Computed values

With r2SCAN on HSE06 geometries, we obtain for a tin-for-gallium substitution next to a gallium vacancy (Sn_Ga–V_Ga) in hexagonal gallium(III) nitride (charge -1, spin 1/2, about C1 symmetry, nucleus: Ga with 4 N at 1.92 to 1.96 Å, 1.92 Å from the atom with the most spin, the higher in isotropic coupling's size of 2 such) (remark: the isotropic part lacks core polarization; in a test radical the isotropic part was over 25% off the all-electron value) an A_iso(⁶⁹Ga) of -107 MHz and an axial hyperfine coupling constant b of ⁶⁹Ga (with A∥ = a + 2b) of 1.17 MHz.